First-principles data

Calculations on orthorhombic BaGa₃Pd₂ (space group Cmcm) with r2SCAN meta-GGA yield a hyperbolic spectral bandwidth Δ(ħω) of 0.00 eV and a mean imaginary part of the interband dielectric function from 800 to 2500 nm of 33.
Calculations on rhombohedral La₂N (space group R3̄m) with r2SCAN+rVV10 yield a hyperbolic spectral bandwidth Δ(ħω) of 0.00 eV and a mean imaginary part of the interband dielectric function from 800 to 2500 nm of 30.
Calculations on tetragonal GaPt₂YZn (space group I4̄m2) with r2SCAN meta-GGA yield a hyperbolic spectral bandwidth Δ(ħω) of 0.00 eV and a mean imaginary part of the interband dielectric function from 800 to 2500 nm of 39.
With r2SCAN meta-GGA, we obtain for AgGa2Al (space group R3m) a hyperbolic spectral bandwidth Δ(ħω) of 0.00 eV and a mean imaginary part of the interband dielectric function from 800 to 2500 nm of 79.